Computed values

tungsten tetraboride [P63/mmc, No. 194] was studied in revPBE, where its G (polycrystalline average) equals 207 GPa, its isotropic Young's modulus equals 501 GPa, its aggregate Poisson's ratio equals 0.210, its c11 equals 542 GPa, its c12 equals 115 GPa and its c13 equals 99.3 GPa.
Within r2SCAN, harmonic, lithium metagermanate [Cmc21, No. 36] is found to have a maximum phonon frequency at Γ with the non-analytical term correction of 903 cm⁻¹.
delafossite LaCuO2 [R-3m] was studied in B3LYP, where its theoretical bandgap equals 4.44 eV.
In experiments on Pt2Al3 (P-3m1), a = 4.208, c = 5.172 Å (Ni2Al3 type). Within LAK, Pt2Al3 [P-3m1] is found to have a lattice parameter a of 4.230 Å and a unit-cell parameter c of 5.215 Å.